r2SCAN+rVV10 with HSE06 band edges run on Pnma YF3(010) on P42/mnm GeO2(110) finished: valence band lineup (YF3 measured from GeO2) = -2.63 eV, conduction band lineup (YF3 measured from GeO2) = 3.94 eV
r2SCAN+rVV10 with HSE06 band edges run on film of KTaO3(110) on hexagonal Si3N4(10-10) finished: valence band lineup (KTaO3 measured from Si3N4) = -1.82 eV, conduction band lineup (KTaO3 measured from Si3N4) = -4.18 eV
r2SCAN with hybrid band edges run on amorphous ZrO2 on 4H-SiC (remark: a learned potential made the glass; this method failed a lab check: barrier for electrons) finished: conduction-edge offset (ZrO2 relative to 4H-SiC) = 0.266 eV [experiment: the interface of SiC with ZrO2: conduction band offset 1.6 eV (ZrO2's edge is the higher, film, SiC is 4H polytype)]
r2SCAN meta-GGA run on CsRb2YNb2O8 in P-3m1 finished: in-plane strain for the best match to a 4H-SiC(0001) substrate without symmetry breaking = 1.1 %, minimum matching area on 4H-SiC(0001) within 2% lattice mismatch = 33 Å², ε_misfit on 4H-SiC(0001) (best simple match with symmetry retained) = 1.1 %, misfit strain for the best simple match to 4H-SiC(0001) = 1.1 %